DFT results

crystal, space group, system, method, frequency at 50% cumulative lattice thermal conductivity for 100 nm grains [1/cm], frequency at 90% cumulative lattice thermal conductivity for 100 nm grains [1/cm]
SnF4 (stannic fluoride), "I4/mmm, No. 139", T = 300 K, r²SCAN+rVV10, 87, 201
CsPr2Ag3Te5, Cmcm, at 300 K, r²SCAN+rVV10, 25, 65
BaCa3Te4, "P63/mmc, No. 194", T = 300 K, r²SCAN+rVV10, 59, 96
Am2Ge2O7, Fd-3m, at 300 K, r²SCAN, 82, 241
Lu3ScO6, R-3, at 600 K, r²SCAN, 64, 134
NaCaLaH6, P3, at 300 K, r²SCAN, 89, 188
chalcopyrite MgSnP2, -, T = 300 K, r²SCAN, 65, 164
AlRhF6, "R-3, No. 148", T = 300 K, r²SCAN, 105, 275
rutile nickelous fluoride, -, T = 600 K, r²SCAN+U, 124, 241
Cr2S2IBr, "Pmm2, No. 25", T = 300 K, r²SCAN+rVV10, 95, 230
Co2SiO4, Fd-3m, at 300 K, r²SCAN+U, 121, 286
GaAlSe3, Cc, at 300 K, r²SCAN+rVV10, 49, 102